Q: What does PBEsol ΔSCF on r2SCAN+rVV10 geometries give for a C atom (in a molecule with no bond to the surface; bonded to O and 2 C; one of 2 alike) of intact adsorbed hexafluoroacetylacetone (enol) on (101) face of alpha-cristobalite SiO₂ carrying 4.9 hydroxyls per square nanometre as single silanols (0.61 nm⁻² coverage) (remark: its lab check passed, but had no case like this; less sure, as electrons probably drifted into a level that the hole pulls down)?
A: The EB(C 1s) (adsorbate-free surface E_vac = 0, calibrated to one experimental line) is 294.11 eV.

Task: estimate the PBEsol ΔSCF on r2SCAN+rVV10 geometries result for a C atom (bonded to 4 F) of intact adsorbed CF4 on hydroxyl-covered monoclinic HfO₂(1̄11) with OH densities of 2.3 nm⁻² (terminal) and 2.3 nm⁻² (bridging) (0.76 nm⁻² coverage) (remark: its lab check passed, but had no case like this; less sure, as electrons probably drifted into a level that the hole pulls down).
Answer: EB(C 1s) (adsorbate-free surface E_vac = 0, calibrated to one experimental line) 300.54 eV

Task: estimate the r2SCAN ΔSCF on r2SCAN+rVV10 geometries result for a C atom (in C7H7O; bonded to 2 H, O and C) of reacted benzaldehyde (turned into C7H7O (with H from the slab, on Si)) on Si(100)-(2×1):H with H–Si–Si–H dimers (0.85 nm⁻² coverage) (remark: its lab check passed, but had no case like this; other products may be lower).
Answer: EB(C 1s) (adsorbate-free surface E_vac = 0, calibrated to one experimental line) 290.99 eV

Q: What does r2SCAN ΔSCF on r2SCAN+rVV10 geometries give for a C atom (bonded to 2 C and N, and to Mo of the surface; C-C 1.41 to 1.45 Å, C-N 1.43 Å, C-surface Mo 2.47 Å) of intact adsorbed benzotriazole on bare Mo(110) (coverage 0.89 per nm²) (remark: its lab check passed, but had no case like this)?
A: The C 1s BE (vs. EF, one-point calibration to experiment) is 285.72 eV.

Q: What does RPBE ΔSCF on r2SCAN+rVV10 geometries give for a C atom (bonded to 2 F and C, and to Ru of the surface; C-F 1.35 to 1.36 Å, C-C 1.44 Å, C-surface Ru 2.07 Å) of intact adsorbed hexafluorobutadiene on bare Ru(0001) (coverage 0.99 per nm²) (remark: its lab check passed, but had no case like this)?
A: The C 1s BE (vs. EF, one-point calibration to experiment) is 287.71 eV.

Q: What does PBEsol ΔSCF on r2SCAN+rVV10 geometries give for a C atom (bonded to H and 2 C, and to Rh of the surface; one of 2 alike) of intact adsorbed MgCp2 on bare (111)-oriented rhodium surface (1.01 nm⁻² coverage) (remark: its lab check passed, but had no case like this; partly dissociated, with a bond stretched by over 18%; at best metastable, as a reacted form is lower)?
A: The C 1s BE (vs. EF, one-point calibration to experiment) is 284.05 eV.

Task: estimate the RPBE ΔSCF on r2SCAN+rVV10 geometries result for a C atom (bonded to H, 2 C and Y; C-C 1.41 to 1.42 Å, C-Y 2.65 Å; one of 6 alike) of gaseous tris(ethylcyclopentadienyl)yttrium (Y(EtCp)3) (in the isolated-molecule limit) (remark: its lab check passed, but lacked some of these elements).
Answer: C 1s binding energy (referenced to the vacuum level, calibrated to one measured line) 289.26 eV and C 1s XPS peak shift in binding energy, referenced to C with 4 bonded H neighbours in CH₄ vapour -1.58 eV

Q: What does PBEsol ΔSCF on r2SCAN+rVV10 geometries give for a C atom (bonded to 3 H and Si; one of 3 alike) of intact adsorbed SiMe3(OEt) on amorphous Al2O3 with 7.2 OH per nm² (coverage 0.90 per nm²) (remark: its lab check passed, but had no case like this; one small patch, and a learned potential made the glass; the surface is metastable, as it has a lower form)?
A: The EB(C 1s) (adsorbate-free surface E_vac = 0, calibrated to one experimental line) is 289.79 eV.

Task: estimate the r2SCAN ΔSCF on r2SCAN+rVV10 geometries result for a C atom (in C2H6N; bonded to 3 H and N; one of 2 alike) of the adsorbed product of the step SiMe3(NMe2) → SiMe3* + NMe2* on bare (110)-oriented tungsten surface (0.88 nm⁻² coverage) (remark: its lab check passed, but had no case like this; the product may have lower forms).
Answer: C 1s BE (vs. EF, one-point calibration to experiment) 285.32 eV